DFT results

[PBE] VIr2NiSi4 in P4/mmm: electronic DOS in a window of about ±0.2 eV centered on the Fermi energy = 0.412 states/eV per atom
[RPBE] fcc Pd: electronic DOS in a window of about ±0.2 eV centered on the Fermi energy = 2.227 states/eV per atom, average band velocity magnitude at EF = 2.746 10⁵ m/s
[LDA] NbMoSe3Te in P3m1, +2% biaxial strain in the (0001) plane, other dimensions held: electronic DOS in a window of about ±0.2 eV centered on the Fermi energy = 0.551 states/eV per atom
[LDA] AgAu2Sn in Pmm2, no. 25, uniaxially strained by +1.2% along [010]: electronic DOS in a window of about ±0.2 eV centered on the Fermi energy = 0.300 states/eV per atom
[AM05] C2N3Nb2W3 in Pm, no. 6: electronic DOS in a window of about ±0.2 eV centered on the Fermi energy = 0.181 states/eV per atom
[PW91] AuCuSnBi in P3m1: electronic DOS in a window of about ±0.2 eV centered on the Fermi energy = 0.450 states/eV per atom, average band velocity magnitude at EF = 7.960 10⁵ m/s
[r2SCAN+rVV10] CNTiW in R3m, no. 160: electronic DOS in a window of about ±0.2 eV centered on the Fermi energy = 0.319 states/eV per atom, average band velocity magnitude at EF = 6.452 10⁵ m/s
[PBEsol] AlIrTa2 in Pmmm, no. 47, in the Ta2CuAl lattice: electronic DOS in a window of about ±0.2 eV centered on the Fermi energy = 0.615 states/eV per atom